Simulation summary

| Formula | Symmetry | System | Method | Remark | Result |
|---|---|---|---|---|---|
| SbScSeTe2 | R3m | - | PBE+D3(BJ) | - | cell parameter a 4.056 Å; length of lattice vector c 29.20 Å; ρ 5.996 g/cm^3; average nearest-neighbor distance 2.861 Å; average spacing between adjacent layers 9.735 Å |
| rhombohedral AlBNSb | R3m | - | WC | - | D(E) averaged from about 0.4 eV below to about 0.4 eV above EF 0.141 states/eV per atom |
| WSe2 | - | isolated sheet | HSE06 | - | IP 5.51 eV |
| PAsO4 | Pnma | sheet, 1 layer | MACE-MPA-0+D3(BJ) (machine-learned potential) | doubtful: it relaxed to a cell whose proportions differ from the given one's by over 8% | heat of formation -1.79 eV atom⁻¹ |
| Mo2Ga5 | P4/mbm | (100) surface, 9.1 Å film | PET-OMat-S (machine-learned potential) | - | E_surf 1.32 J/m² |
| trigonal Ga3PAs2 | P3m1 | - | PBEsol | - | mean atomic volume 21.8 A^3/atom |
| Na4AgCl5 | Immm | - | PBE | - | cell parameter a 4.021 Å; b lattice parameter 5.660 Å; length of lattice vector c 19.97 Å; ρ 2.756 g/cm^3; average nearest-neighbor distance 2.821 Å; shortest interatomic contact 2.816 Å |
| cubic SnOS | P213 | (001) slab, 8.6 Å thick | HSE06@PBE | - | electron affinity (EA) 5.10 eV |
| orthorhombic PdNiSi2 | Pmn21 | (100) slab, 10.2 Å thick | PET-OMat-S (machine-learned potential) | - | E_surf 1.35 J/m² |
| TiWCN | P3m1 | - | r²SCAN | - | D(E) averaged from about 0.4 eV below to about 0.4 eV above EF 0.167 states/eV per atom; near-EF spin polarization -10.76 %; largest local magnetic moment (spin contribution) 0.737 μ_B |
| L10 NiFe | - | neutral nickel antisite on the iron site (NiFe), 32-site supercell | PBEsol | - | avg. 1NN radial relaxation around the defect (+ outward, − inward) -0.009 Å; displacement d_max of the most displaced host atom 0.022 Å |
| hexagonal MnNiP | P-62m | - | r²SCAN | - | D(E) averaged from about 0.4 eV below to about 0.4 eV above EF 0.556 states/eV per atom; near-EF spin polarization -14.76 %; largest local magnetic moment (spin contribution) 3.108 μ_B |